Calculated properties

| compound | space group | case | theory | remark | result |
|---|---|---|---|---|---|
| monoclinic ZrO₂ | P2₁/c, no. 14 | Nb_Zr, charge 0, spin 1/2, about C1 symmetry, nucleus: Zr with 7 O at 2.05 to 2.28 Å, 3.43 Å from the atom with the most spin | r2SCAN on HSE06 geometries | not checked against measurements | quadrupole interaction constant eQV_zz/h for zirconium-91 -22.9 MHz |
| ordered Hf₀.₅Zr₀.₅O₂ | Pc, no. 7 | (La_Hf–Ga_Hf) defect complex, polar orthorhombic phase, Hf and Zr in alternate (001) planes, charge -1, spin 1/2, about C1 symmetry, nucleus: Zr with 7 O at 2.05 to 2.24 Å, 2.24 Å from the atom with the most spin | DD-PBE0 on HSE06 geometries | this charge is never the stable one | quadrupole interaction constant eQV_zz/h for zirconium-91 -18.4 MHz; N↑ − N↓ in the atom's Voronoi cell -0.014 electrons |
| zircon-type ZrSiO₄ | - | (N_O–F_O) defect complex, charge +1, spin 1/2, about Cs symmetry, nucleus: Zr with 6 O at 2.05 to 2.25 Å, 1 N at 2.30 Å and 1 F at 2.34 Å, 2.3 Å from the atom with the most spin | hybrid DFT (HSE06) | - | quadrupole interaction constant eQV_zz/h for zirconium-91 -44.7 MHz; asymmetry of the EFG tensor 0.04; N↑ − N↓ in the atom's Voronoi cell -0.013 electrons; l = 0 projected spin population in the atom's PAW sphere -0.003 electrons; l = 1 component of the spin population in the atom's PAW sphere -0.001 electrons; Nd↑ − Nd↓ in the atom's PAW sphere -0.011 electrons |